Simulation summary

clean (010) surface of β-Ga$_2$O$_3$, surface Ga atom (bonded to 3 O, and to O of the adsorbate; 0.1 Å above the adsorbate-free surface's top heavy atom) beside intact adsorbed hexafluoroacetylacetone (enol), adsorbed at a surface density of 0.73 × 10¹⁴ per cm² by r2SCAN+rVV10 (remark: the surface is metastable, as it has a lower form; at best metastable, as a reacted form is lower; a bond of the surface opens) → shortest Ga–O bond 1.81 Å, maximum Ga–O bond length 1.93 Å, distance from surface Ga to the bonded O atom of the adsorbate 1.85 Å